Compound  System  Functional  Remark  log10 of the rate constant (s⁻¹) for reaction from the adsorbed state at 300 °C  log10 of the rate constant (s⁻¹) for reaction from the adsorbed state at 400 °C
α-cristobalite SiO₂(101) surface with 4.9 single silanol groups/nm²  reaction O-SiH2I* + N2O → O-SiHI(OH)* + N2 (oxidant's insertion; following O-H* + SiH2I2 → O-SiH2I* + HI; the grafted Si is bonded to one O of the surface), 1.63 nm² cell  transition-state theory on r2SCAN+rVV10  not checked against measurements  -3.3  -1.0